[EV93] triclinic RbCl3 (P-1, no. 2), (100) facet, 22.0 Å thin film (remark: doubtful: the run may have ended in a false, metastable or unconverged electronic or spin state): ionization potential = 6.67 eV
[r²SCAN] triclinic Zr4N3 (P-1, no. 2), Hf-for-Zr substitution (5-fold site), on 1 of 16 sublattice sites: substitution energy E_sub = 0.08 eV
[r²SCAN+D3(BJ)-ATM] tetragonal BaGa2Ge2 (I4/mmm, no. 139), (100) facet, 17.8 Å thin film: density of states within about 0.2 eV of the Fermi energy = 0.351 states/eV per atom
[GGA-PBEsol] tetragonal Hf2Zr2TiN5 (I4mm, no. 107): theoretical band gap = 0.00 eV
[HSE] ZrSi2 (Cmcm), (100) surface, 5.5 Å film: theoretical band gap = 0.00 eV; vs experiment: bulk ZrSi2 (Cmcm): band gap = 0 eV (metallic, no gap)
[OFR2] rhombohedral Li2AgInCl6 (R3, no. 146), neutral native In interstitial, 30-atom simulation cell: theoretical max. energy gap near E_F = 0.778 eV, theoretical energy gap between occupied and unoccupied states = 0.000 eV
[GGA-PBEsol] TaNi7As2 (I4/mmm), (100) surface, 3.7 Å film: density of states within about 0.2 eV of the Fermi energy = 0.718 states/eV per atom
[GAM] double perovskite Sr2CoNbO6 (Fm-3m, no. 225), Zn-for-Co substitution, on 1 of 4 sublattice sites (remark: doubtful: the cells may be in different spin or electronic states, so their differences needn't come from the stated change): theoretical max. energy gap near E_F = 0.537 eV
[HSE06+D3(BJ)] monoclinic W2TiMoSe8 (Cm, no. 8), Zr-for-W substitution (site 2 of 2), on 1 of 4 sublattice sites: substitution energy E_sub = -1.01 eV
[mBEEF] tetragonal Mg3ZrPd4 (P4/mmm, no. 123), neutral Zr-on-Pd antisite (8-fold site), 32-atom simulation cell: density of states within about 0.4 eV of the Fermi energy = 0.524 states/eV per atom
[r²SCAN+SOC] hexagonal Y3PtAu2In3 (P-62m, no. 189), (10-10) facet, 19.9 Å thin film: theoretical band gap = 0.00 eV
[r²SCAN] Ta4Ru3Al (P4/mmm), (110) surface, 4.2 Å film: theoretical band gap = 0.00 eV
[SCAN+rVV10] hexagonal ZrIrSn (P-62c, no. 190), Mn-for-Ir substitution (10-fold site), on 1 of 12 sublattice sites (remark: doubtful: it includes the strain energy of another functional's geometry): substitution energy E_sub = 2.61 eV
[r²SCAN] trigonal Ta5VC3 (P3m1, no. 156): density of states within about 0.4 eV of the Fermi energy = 0.302 states/eV per atom
[GAM] orthorhombic V3C (Pmmn, no. 59), neutral native C interstitial, 32-atom simulation cell: density of states within about 0.4 eV of the Fermi energy = 0.636 states/eV per atom
[r²SCAN] orthorhombic Cr6Rh5Pt (Immm, no. 71), (001) facet, 5.6 Å thin film (remark: doubtful): work function Φ = 4.56 eV
[HSE12] tetragonal BaGaAlTe4 (P4/nbm, no. 125), (100) facet, 8.4 Å thin film: ionization potential = 6.18 eV
[MS2] orthorhombic MgTa2Se4 (Pnnm, no. 58) (remark: doubtful: it includes the strain energy of another functional's geometry): formation energy = -0.94 eV per atom
[WC] cubic Ti3Te (Pm-3m, no. 221): density of states within about 0.2 eV of the Fermi energy = 1.346 states/eV per atom
[r²SCAN] Y6MnSn2 (P-62m), (10-10) surface, 20.9 Å film: nearest-neighbor distance averaged over all atoms = 3.100 Å, distance between the top and bottom atomic planes of the slab = 19.68 Å, minimum nearest-neighbour distance = 2.977 Å
[HSE] hexagonal Zr3Au3Cu2 (P-62m, no. 189): density of states within about 0.4 eV of the Fermi energy = 0.692 states/eV per atom
[v2-sregTM] La2Rh3Zn (P63/mmc), (10-10) surface, 9.6 Å film: work function Φ = 2.94 eV
[GGA-PBEsol] tetragonal Ba4ZnAl (P4/mmm, no. 123), neutral native Al interstitial, 24-atom simulation cell: density of states within about 0.4 eV of the Fermi energy = 0.940 states/eV per atom
[PET-OMAD-S (machine-learned potential)] rhombohedral WTi2VC4 (R3m, no. 160): volume per atom = 9.7 Å^3/atom
[GGA-PBEsol] rutile WO2, (101) facet, 7.1 Å thin film: density of states within about 0.2 eV of the Fermi energy = 0.313 states/eV per atom
[r²SCAN+D3(BJ)-ATM] monoclinic BaTiO3 (C2/m, no. 12), (001) facet, 18.1 Å thin film: EA = 2.80 eV; vs experiment: BaTiO3 (phase not stated): electron affinity = 3.82 eV (conduction band minimum relative to vacuum)
[rVV10] Ag2RhBr6 (P-31m): density of states within about 0.4 eV of the Fermi energy = 0.791 states/eV per atom
[HSE] tetragonal Y6ZnGeN8 (P-42m, no. 111), neutral Zn-on-Y antisite (site 3 of 3), 32-atom simulation cell: theoretical max. energy gap near E_F = 0.753 eV, theoretical energy gap between occupied and unoccupied states = 0.000 eV, net magnetic moment of the simulation cell (spin only) = 1 Bohr magnetons, maximum site-projected spin moment = 0.232 Bohr magnetons
[r²SCAN+rVV10] tetragonal Y2Cu7Al (P-4m2, no. 115), Li-for-Cu substitution (site 2 of 5), on 1 of 28 sublattice sites: density of states within about 0.4 eV of the Fermi energy = 0.493 states/eV per atom
[HSE] Tl2MnSnCl6 (R-3), (10-10) surface, 8.6 Å film (remark: not the ground state): theoretical band gap = 4.00 eV
[HSE] RuCoNiAl (I-4m2), (100) surface, 3.6 Å film: magnetization M = 1.04 Bohr magnetons per atom
[GGA-PBEsol] monoclinic Mn2Al3Si2 (Cm, no. 8): formation energy = -0.32 eV per atom